When an O atom (bonded to 1 In, 1 Ga and 2 Zn; 3.94 Å from the defect) at an O vacancy (charge 0; the missing O was bonded to 1 In, 1 Ga and 1 Zn; nearest metals In at 1.6 Å, Ga at 1.6 Å, Zn at 2.7 Å, Zn at 3.1 Å and Ga at 3.4 Å) in amorphous InGaZnO4 is calculated with LAK on r2SCAN geometries (remark: such values missed their lab check; a learned potential made the glass; the sign means little, as η is near 1), the ¹⁷O QCC (C_Q) is -3.18 MHz.
We ran r2SCAN on an O atom (bonded to 2 In, 1 Ga and 1 Zn; 2.88 Å from the defect) at an O vacancy holding one H (charge +1; as H on metal; the missing O was bonded to 1 In, 1 Ga and 1 Zn; nearest metals Ga at 1.8 Å, In at 2.1 Å, Zn at 2.4 Å, In at 3.2 Å and Zn at 3.3 Å) in amorphous indium gallium zinc oxide with an atomic ratio of In:Ga:Zn = 4:2:3 (remark: such values missed their lab check; a learned potential made the glass) and found that its ¹⁷O QCC (C_Q) is 2.49 MHz and its electric-field-gradient (EFG) asymmetry η is 0.22.
When an O atom (bonded to 2 In and 2 Zn; 3.41 Å from the defect) at an O vacancy (charge +2; the missing O was bonded to 1 In and 3 Zn; nearest metals Zn at 2.0 Å, Zn at 2.0 Å, Zn at 2.3 Å, In at 2.7 Å and In at 3.3 Å) in amorphous ternary oxide containing indium and zinc in a mole ratio of 2 to 1 is calculated with HSE06 on r2SCAN geometries (remark: such values missed their lab check; a learned potential made the glass), the ¹⁷O QCC (C_Q) is -0.94 MHz.
When an O atom (bonded to 1 In and 3 Zn at 1.93 to 2.16 Å) in amorphous indium gallium zinc oxide with an atomic ratio of In:Ga:Zn = 5:1:3 (defect-free, quenched sample 4) is calculated with LAK on r2SCAN geometries (remark: such values missed their lab check; a learned potential made the glass), the ¹⁷O QCC (C_Q) is -2.26 MHz.
We ran HSE06 on r2SCAN geometries on an O atom (bonded to 1 In, 1 Ga and 2 Zn; 3.83 Å from the defect) at interstitial H (charge -1; as H on metal; nearest metals Zn at 1.7 Å, Zn at 1.9 Å, In at 2.2 Å, Zn at 2.7 Å and Ga at 3.5 Å) in amorphous indium gallium zinc oxide with an atomic ratio of In:Ga:Zn = 1:1:2 (remark: such values missed their lab check; a learned potential made the glass; usually not the lowest form at this charge) and found that its ¹⁷O QCC (C_Q) is 3.09 MHz.
We ran r2SCAN on an O atom (bonded to 3 In; to 4 In without the defect; 2.56 Å from the defect) at an O vacancy holding one H (charge -1; as H on metal; the missing O was bonded to 3 In and 1 Ga; nearest metals In at 2.2 Å, In at 2.2 Å, Ga at 2.6 Å, In at 2.9 Å and In at 3.0 Å) in amorphous indium gallium zinc oxide with an atomic ratio of In:Ga:Zn = 4:1:1 (remark: such values missed their lab check; a learned potential made the glass; metals trap two of the electrons, and in HSE06 such forms are almost never as stable as charge +1; includes a lasting rearrangement of the glass) and found that its ¹⁷O QCC (C_Q) is 3.51 MHz and its electric-field-gradient (EFG) asymmetry η is 0.77.
When an O atom (neighbours Ga at 1.97 Å (which has 4 O), Ga at 1.99 Å (4 O), Zn at 2.11 Å (4 O), In at 2.30 Å (6 O); 2.21 Å from the defect) at an O vacancy (charge +2; the missing O was bonded to 1 In, 1 Ga and 1 Zn; nearest metals Ga at 2.1 Å, Zn at 2.1 Å, In at 2.3 Å, In at 3.7 Å and In at 3.8 Å) in amorphous indium gallium zinc oxide with an atomic ratio of In:Ga:Zn = 2:1:1 is calculated with r2SCAN (remark: such values missed their lab check; a learned potential made the glass), the ¹⁷O QCC (C_Q) is -4.06 MHz and the electric-field-gradient (EFG) asymmetry η is 0.71.
We ran r2SCAN on an O atom (bonded to 2 Ga and 2 Zn; 3.47 Å from the defect) at an O vacancy (charge 0; the missing O was bonded to 1 Ga and 3 Zn; nearest metals Zn at 1.5 Å, Ga at 1.7 Å, Zn at 2.0 Å, Zn at 3.1 Å and Zn at 3.2 Å) in amorphous ternary oxide containing gallium and zinc in a mole ratio of 1 to 2 (remark: such values missed their lab check; a learned potential made the glass) and found that its ¹⁷O QCC (C_Q) is 4.37 MHz and its electric-field-gradient (EFG) asymmetry η is 0.17.
When an O atom (bonded to 1 In and 3 Zn; 3.33 Å from the defect) at an O vacancy (charge 0; the missing O was bonded to 2 In, 1 Ga and 1 Zn; nearest metals Ga at 1.6 Å, In at 1.8 Å, Zn at 2.3 Å, In at 2.7 Å and In at 3.5 Å) in amorphous indium gallium zinc oxide with an atomic ratio of In:Ga:Zn = 5:1:6 is calculated with LAK on r2SCAN geometries (remark: such values missed their lab check; a learned potential made the glass), the ¹⁷O QCC (C_Q) is 2.28 MHz.
We ran HSE06 on r2SCAN geometries on an O atom (bonded to 1 Ga and 3 Zn; 3.19 Å from the defect) at an O vacancy (charge 0; the missing O was bonded to 1 Ga and 2 Zn; nearest metals Zn at 1.5 Å, Ga at 1.6 Å, Zn at 1.8 Å, Zn at 3.4 Å and In at 3.6 Å) in amorphous In-Ga-Zn oxide (In:Ga:Zn = 1:1:4) (remark: such values missed their lab check; a learned potential made the glass) and found that its ¹⁷O QCC (C_Q) is 2.44 MHz.
When an O atom (bonded to 1 In and 3 Zn; 3.04 Å from the defect) at interstitial H (charge -1; as H on metal; nearest metals In at 1.9 Å, In at 2.0 Å, Zn at 3.1 Å, Zn at 3.2 Å and In at 3.3 Å) in amorphous indium gallium zinc oxide with an atomic ratio of In:Ga:Zn = 2:1:2 is calculated with HSE06 on r2SCAN geometries (remark: such values missed their lab check; a learned potential made the glass; the structure isn't a minimum in HSE06; usually not the lowest form at this charge), the ¹⁷O QCC (C_Q) is 1.14 MHz.